Calculated properties

Formula; Space group; Method; Result
NaAgPbSnCl6; R3; N12-SX; mean atomic volume 29.2 Å³ per atom
LuCuO2; #194; r2SCAN meta-GGA; electron band mass 0.68 m₀